Computed values

1. Ta4SnCa3O14 (space group R-3m, #166): SevenNet-0 (machine-learned potential) modulus of rigidity (Hill average) 85.62 GPa, polycrystalline Young's modulus (Hill) 215.8 GPa, highest Γ-point phonon frequency of the simulation cell 836.2 cm-1, νH 0.260, speed of sound (longitudinal, polycrystalline) 6.310 km/s, transverse elastic wave velocity in the polycrystal 3.591 km/s
2. Fe2PtPd (space group I4/mmm): PET-OMat-S (machine-learned potential) modulus of rigidity (Hill average) 126.3 GPa, polycrystalline Young's modulus (Hill) 228.8 GPa, c11 176.6 GPa, c12 17.98 GPa, c13 8.00 GPa, c33 158.4 GPa
3. Pt4Pd2Ge3 (space group Amm2, #38): PET-OMat-S (machine-learned potential) modulus of rigidity (Hill average) 32.66 GPa, polycrystalline Young's modulus (Hill) 92.08 GPa, highest Γ-point phonon frequency of the simulation cell 240.2 cm-1, νH 0.409, speed of sound (longitudinal, polycrystalline) 3.882 km/s, transverse elastic wave velocity in the polycrystal 1.520 km/s
4. In3GaN4 (space group P-43m): GGA-PBE (remark: doubtful) modulus of rigidity (Hill average) 57.72 GPa, polycrystalline Young's modulus (Hill) 151.0 GPa, νH 0.308, HV (empirical estimate) 8.716 GPa, speed of sound (longitudinal, polycrystalline) 5.643 km/s, transverse elastic wave velocity in the polycrystal 2.971 km/s
5. PdPtGeSi (space group P2_1/m, #11): PET-MAD-S 1.6 (machine-learned potential) modulus of rigidity (Hill average) 60.15 GPa, polycrystalline Young's modulus (Hill) 157.8 GPa
6. AlInCdO4 (space group R3m, #160): MACE-MPA-0+D3(BJ) (machine-learned potential) modulus of rigidity (Hill average) 38.96 GPa, polycrystalline Young's modulus (Hill) 107.6 GPa, c11 204.9 GPa, c12 110.8 GPa, c13 113.3 GPa, c33 289.4 GPa
7. Co3Fe3Mn2 (space group R-3m, #166): MEAM (force field) modulus of rigidity (Hill average) 67.00 GPa, polycrystalline Young's modulus (Hill) 180.4 GPa, c11 331.9 GPa, c12 142.5 GPa, c13 104.6 GPa, c33 391.3 GPa
8. Cu2InGaSe4 (space group I-42m): r2SCAN+rVV10 modulus of rigidity (Hill average) 26.86 GPa, polycrystalline Young's modulus (Hill) 71.36 GPa, formation energy referenced to the P-4m2 phases of CuInSe2 and CuGaSe2 -2.212 meV atom⁻¹, νH 0.329, speed of sound (longitudinal, polycrystalline) 4.291 km/s, transverse elastic wave velocity in the polycrystal 2.168 km/s
9. YCaAsS (space group P4/mmm, #123): SevenNet-l3i5 (machine-learned potential) modulus of rigidity (Hill average) 36.83 GPa, polycrystalline Young's modulus (Hill) 92.34 GPa, c11 108.4 GPa, c12 52.93 GPa, c13 26.70 GPa, c33 132.6 GPa
10. Sn3PbSe3S (space group P4/mmm): GGA-PBEsol modulus of rigidity (Hill average) 30.60 GPa, polycrystalline Young's modulus (Hill) 78.08 GPa, highest Γ-point phonon frequency of the simulation cell 126.4 cm-1, νH 0.276, speed of sound (longitudinal, polycrystalline) 3.869 km/s, transverse elastic wave velocity in the polycrystal 2.152 km/s
11. Bi4SSe5 (space group C2/m): DFT-LDA modulus of rigidity (Hill average) 27.93 GPa, polycrystalline Young's modulus (Hill) 69.56 GPa
12. BiSbSeTe2 (space group R3m): PET-OMat-S+D3(BJ) (machine-learned potential) modulus of rigidity (Hill average) 21.98 GPa, polycrystalline Young's modulus (Hill) 56.47 GPa, c11 81.94 GPa, c12 25.83 GPa, c13 32.99 GPa, c33 52.11 GPa
13. MoW3Se6Te2 (space group Pm, #6): PET-OMat-S+D3(BJ) (machine-learned potential) modulus of rigidity (Hill average) 32.26 GPa, polycrystalline Young's modulus (Hill) 80.15 GPa, highest Γ-point phonon frequency of the simulation cell 324.2 cm-1, νH 0.242
14. VTaLiNaO6 (space group R3, #146): PET-MAD-S 1.6 (machine-learned potential) modulus of rigidity (Hill average) 45.15 GPa, polycrystalline Young's modulus (Hill) 120.5 GPa, c11 213.7 GPa, c12 82.22 GPa, c13 70.64 GPa, c33 217.8 GPa
15. B6AlInP4As4 (space group P1, #1): PET-MAD-S 1.6 (machine-learned potential) modulus of rigidity (Hill average) 82.08 GPa, polycrystalline Young's modulus (Hill) 199.6 GPa, highest Γ-point phonon frequency of the simulation cell 724.8 cm-1, formation energy referenced to the Cm phases of B3AlP2As2 and B3InP2As2 4.554 meV atom⁻¹
16. SnSi6Ge7 (space group C2): PET-OMat-S (machine-learned potential) modulus of rigidity (Hill average) 48.78 GPa, polycrystalline Young's modulus (Hill) 117.9 GPa